Task: estimate the HSE with exact exchange tuned to Koopmans' condition for each design result for a hole in corundum In2O3 at strains of −1.5% and 0%.
Answer: polaron stabilisation energy 0.372 eV, energy barrier for hopping 0.153 eV, optical trap depth 1.54 eV and energy remaining after the hole is removed 0.000 eV

Q: What does PBEsol+U give for a hole in corundum-structured Al2O3 under strains of +2% and −1%?
A: The polaron stabilisation energy is 0.607 eV, the energy barrier for hopping is 0.511 eV and the optical trap depth is 2.62 eV.